crystal; symmetry; functional; remark; relative energy vs. the Ima2 polymorph [meV per atom]
Ca2In2O5; C2/c; PBE; doubtful: it includes the strain energy of another functional's geometry; 85.29
high quartz (SiO2); -; rigid-ion Morse (force field); doubtful; -117.5